Formula  Space group  Theory  Result
GeP  Cmc2₁  r2SCAN+rVV10  nearest neighbours (Ge–P) 2.33 Å
C₈H₁₈BrNO₂SZn  P1̄  r2SCAN+rVV10  mean Bader basin volume (N) 11.2 Å³; mean Bader basin volume (H) 7.0 Å³; mean Bader basin volume (Zn) 12.5 Å³; mean Bader basin volume (C) 9.6 Å³; mean Bader basin volume (O) 15.4 Å³; mean Bader basin volume (S) 16.1 Å³
La₂RhZn₄Ga₃  P4̄m2  DFT (r2SCAN)  nearest neighbours (Zn–Ga) 2.48 Å; nearest neighbours (Rh–Zn) 2.52 Å; nearest neighbours (La–Zn) 3.29 Å
Sr₂CaMgSe₄  P2/m  r2SCAN+rVV10  electron mass (at 14° from [10−1]) 0.41 m_e; electron mass (across that direction) 0.45 m_e
Cs₂PuCl₄F₂  C2/m  r2SCAN+U  electrons per atom (filled shells, Cs 5p) 6.0; band centre from the valence band top (filled shells, Cs 5p) -6.07 eV; electrons per atom (filled shells, Pu 6d) 1.4; band centre from the valence band top (filled shells, Pu 6d) -2.56 eV; electrons per atom (filled shells, Pu 5f) 4.8; band centre from the valence band top (filled shells, Pu 5f) -1.20 eV
CsK₃Cd₂H₈  P3̄m1  DFT (r2SCAN)  volume 22.2 Å³/atom
RhSi₃P₂  P1  r2SCAN shifted to the HSE06 gap  calculated onset above band gap 0.61 eV; onset of direct absorption at 10 per μm 1.78 eV; direct absorption at 589 nm 26 per μm; efficiency of an ideal solar cell 0.5 μm thick by direct absorption 16.1 %
Ca₄EuO(BO₃)₃  Cm  DFT (r2SCAN)  electrons per atom (filled shells, Eu 5d) 1.2; band centre from the valence band top (filled shells, Eu 5d) -2.87 eV; electrons per atom (filled shells, Eu 4f) 6.2; band centre from the valence band top (filled shells, Eu 4f) -0.94 eV; electrons per atom (filled shells, B 2p) 1.1; band centre from the valence band top (filled shells, B 2p) -4.65 eV
Zr2TiNi3PdAs4  Pm  DFT (r2SCAN)  formation energy -0.82 eV/atom
Y2NiGa  P21/m  DFT (r2SCAN)  states at the Fermi level per eV per atom of its element (Y 4d) 0.63; states at the Fermi level per eV per atom of its element (Ni 3d) 0.40; states at the Fermi level per eV per atom of its element (Ga 4s) 0.019; states at the Fermi level per eV per atom of its element (Ga 4p) 0.74
In2GaNpCl6  R3  r2SCAN+U  electrons per atom (filled shells, In 5s) 1.9; band centre from the valence band top (filled shells, In 5s) -2.56 eV; electrons per atom (filled shells, In 5p) 0.7; electrons per atom (filled shells, Ga 4s) 1.9; band centre from the valence band top (filled shells, Ga 4s) -3.36 eV; electrons per atom (filled shells, Ga 4p) 0.8
YMnW₂O₈  P1  r2SCAN+U  bulk modulus 101 GPa
SrGa12O19  P63/mmc  DFT (r2SCAN)  elastic constant (C11) 348 GPa; elastic constant (C12) 180 GPa; elastic constant (C13) 107 GPa; elastic constant (C33) 306 GPa; elastic constant (C44) 73.4 GPa
K₃CaMg₂H₉  P3̄m1  r2SCAN shifted to the HSE06 gap  refractive index at long wavelengths 1.73; electronic permittivity 3.00; refractive index at 589 nm 1.78; birefringence at long wavelengths 0.001; birefringence at 589 nm 0.002; Abbe number 24
YbC2  I4/mmm  DFT (r2SCAN)  width of hyperbolic range 0.00 eV; mean interband ε2 from 800 to 2500 nm 15
Co3Mn3Sn2O16  Cm  r2SCAN+U  elastic constant (C11) 280 GPa; elastic constant (C12) 95.6 GPa; elastic constant (C13) 95.1 GPa; elastic constant (C22) 286 GPa; elastic constant (C23) 94.7 GPa; elastic constant (C33) 205 GPa